DFT results

r2SCAN+rVV10 run on Mn₃(PO₄)₂ (space group P2₁/c, No. 14), (100) surface plane finished: E_surf = 0.7 J m-2